| crystal | symmetry | system | theory | result |
|---|---|---|---|---|
| Zn7MgSe8 | F-43m | C_i, an ordered alloy | HSE | nearest-neighbor C-Se distance (charge state +3) 1.89 Å; nearest-neighbor C-Se distance (charge state +2) 1.85 Å; nearest-neighbor C-Se distance (charge state +1) 1.74 Å; nearest-neighbor C-Se distance (charge state 0) 1.81 Å; nearest-neighbor C-Se distance (charge state -1) 1.89 Å; nearest-neighbor C-Zn distance (charge state -2) 1.95 Å |
| rock-salt lead selenide | Fm-3m | C_Pb | r²SCAN+rVV10 | nearest-neighbor C-Se distance (charge state +2) 1.86 Å; off-center displacement of C (charge state +2) 1.43 Å; nearest-neighbor C-Se distance (charge state +1) 1.90 Å; off-center displacement of C (charge state +1) 1.27 Å |